Computed values

Within PBEsol, Mn2FePb [F-43m] (remark: not the ground state) is found to have an average DOS within approximately ±0.2 eV of the Fermi level of 1.034 states/eV per atom, a Fermi-surface average of v_F of 2.316 10⁵ m/s, a spin polarization near the Fermi level of -23.46 %, an elastic stiffness constant C11 of 101.3 GPa, an elastic stiffness constant C12 of 125.0 GPa and an elastic stiffness constant C44 of 49.96 GPa.

Ti2PtIrCu2Al2 [P-4m2] was studied in HSE06 (remark: doubtful: the average over energy may be far from the value at the Fermi level itself, and can even change the other way), where its average DOS within approximately ±0.2 eV of the Fermi level equals 0.503 states/eV per atom.

Nb3MoRu2 [Cmmm] ((001)-plane biaxial strain: +0.75%) was studied in LAK, where its average DOS within approximately ±0.2 eV of the Fermi level equals 0.610 states/eV per atom.

Within PBEsol, Ti2WAl [Fm-3m] is found to have an average DOS within approximately ±0.2 eV of the Fermi level of 0.697 states/eV per atom, a Fermi-surface average of v_F of 3.178 10⁵ m/s, a Drude plasma energy ħω_p averaged over directions of 3.571 eV and a mean ρ_0 × λ over crystal directions of 12.06 10⁻¹⁶ Ω m².